Calculated properties

| Compound | Space group | System | Method | Result |
|---|---|---|---|---|
| BaAu2SnSb | I-4m2 | neutral Sn vacancy, 25-atom cell | HSE06 | density of states N(E) averaged over approximately E$_{F}$ ± 0.4 eV 0.320 states/eV per atom |
| Hf$_{2}$NbO$_{8}$Ti | Cmm2 | - | HSE06 | density of states N(E) averaged over approximately E$_{F}$ ± 0.4 eV 0.017 states/eV per atom; largest local magnetic moment (spin contribution) 0.709 μB |
| Al$_{5}$MoTi$_{2}$ | P4/mmm | Hf$_{\mathrm{Ti}}$ (site 2 of 2), 1 in every 8 substituted | HSE03 | density of states N(E) averaged over approximately E$_{F}$ ± 0.4 eV 0.453 states/eV per atom |
| Ag$_{4}$AlAu$_{5}$ | P4/mmm | Hg$_{\mathrm{Al}}$, 1 in every 4 substituted | PBEsol | density of states N(E) averaged over approximately E$_{F}$ ± 0.4 eV 0.273 states/eV per atom |
| MnPPd | P31m | - | SCAN | density of states N(E) averaged over approximately E$_{F}$ ± 0.4 eV 0.587 states/eV per atom; spin polarisation in the vicinity of the Fermi level -14.30 %; largest local magnetic moment (spin contribution) 3.044 μB |
| NiAuSn4 | P21/c | - | PBEsol | density of states N(E) averaged over approximately E$_{F}$ ± 0.4 eV 0.462 states/eV per atom |
| CsPdF6 | R-3m | - | optB88-vdW | density of states N(E) averaged over approximately E$_{F}$ ± 0.4 eV 0.979 states/eV per atom |
| Re$_{8}$TaTiW$_{4}$ | Amm2 | - | r2SCAN | density of states N(E) averaged over approximately E$_{F}$ ± 0.4 eV 0.715 states/eV per atom; TiW$_{2}$Re$_{4}$–TaW$_{2}$Re$_{4}$ mixing energy (I4mm endmembers as reference) -4.285 meV per atom |